Calculated properties

[r2SCAN ΔSCF on HSE06 geometries] SiO2 on Si(001) under 1.5% biaxial tension, Si atom (bonded to 1 H at 1.49 Å and 4 O at 1.69 to 1.75 Å; bonded to the added H; 4.3 Å into the amorphous SiO2 from the interface) at interstitial H (charge -1; 5.3 Å into the amorphous SiO2 from the interface) in a stack (remark: atoms' shifts narrowly missed their lab check; one small model of the interface; the frozen core made Si's shifts 12% too large in test molecules; includes this model's interface dipole): core-level Si 2p binding-energy shift (relative to the mean line inside the Si without the defect) = 2.25 eV
[PBEsol ΔSCF on r2SCAN geometries] Si, Li–In defect pair (Li_i–In_Si), charge 0, atom: Si with 3 Si at 2.32 to 2.33 Å and 1 In at 2.46 Å, 2.5 Å from the defect (remark: such values missed their lab check; one k-point can split like atoms by about 0.3 eV; the frozen core may make Si's shifts 10 to 20% too large): core-level Si 2p binding-energy shift (relative to the perfect crystal) = -0.39 eV
[r2SCAN ΔSCF on HSE06 geometries] nitrided SiO2 film on the polar 4H-SiC surfaces, Si atom (bonded to 3 O at 1.63 to 1.64 Å and 1 N at 1.75 Å; 2.5 Å into the amorphous SiO2 from the interface at the Si face (0001) of 4H-SiC) in a stack (remark: atoms' shifts narrowly missed their lab check; one small model of the interface; the frozen core made Si's shifts 12% too large in test molecules; includes this model's interface dipole): core-level Si 2p binding-energy shift (relative to the mean line inside the 4H-SiC) = 2.25 eV